Task: estimate the MACE-MPA-0 (machine-learned potential) result for RbKNa4H6 (C2/m).
Answer: Hill-averaged shear modulus GH 10.04 GPa, E_Hill 24.95 GPa, Γ-point frequency of the computational cell's topmost phonon branch 926.2 cm⁻¹, KNa2H3–RbNa2H3 mixing energy (Immm endmembers as reference) 2.828 meV atom⁻¹, ν_VRH 0.242 and longitudinal acoustic velocity (polycrystalline average) 4.134 km/s

Q: What does PET-MAD-S 1.6 (machine-learned potential) give for Y3Cu2PdIn3 (P-62m) (remark: doubtful: it relaxed to a cell whose proportions differ from the given one's by over 8%)?
A: The incompressibility is 75 GPa.

Q: What does r2SCAN give for CuScSe2 (P4/mmm)?
A: The theoretical Eg is 0.00 eV.

Q: What does sX-LDA give for ScBr2I (C2/m)?
A: The harmonic mean of the directional hole effective masses is 0.662 mₑ.